Ru(dmbd) adsorbed on Ru/Si-terminated CsCl-type RuSi(110) precovered with 14.4 Si per nm², 0.97 nm² cell, dmbd: 2,3-dimethylbutadiene by rev-vdW-DF2 → shortest bond from adsorbate Ru to surface Si 2.35 Å, longest Ru-C bond length within the adsorbate 2.24 Å, longest C-C bond length within the adsorbate 1.50 Å